First-principles data

hydroxylated monoclinic HfO2(-111), with 2.3 terminal OH and 2.3 bridging OH per nm², then modified (OH replaced by F: 3.1 per nm²), recoil ejection of F from the surface, kick along the outward normal to the F atom, which has 2 F-Hf bonds to the surface and lies 0.81 Å below the highest atom, 1.31 nm² cell at 0 K, one trajectory after a recoil of 7.957 eV / r²SCAN molecular dynamics / force pulling the F atom back toward the surface at 6.11 fs: 2.55 eV/Å / force pulling the F atom back toward the surface at 12.77 fs: 2.45 eV/Å / force pulling the F atom back toward the surface at 18.91 fs: 1.97 eV/Å / force pulling the F atom back toward the surface at 27.07 fs: 1.38 eV/Å / force pulling the F atom back toward the surface at 35.97 fs: 1.00 eV/Å / force pulling the F atom back toward the surface at 44.97 fs: 0.68 eV/Å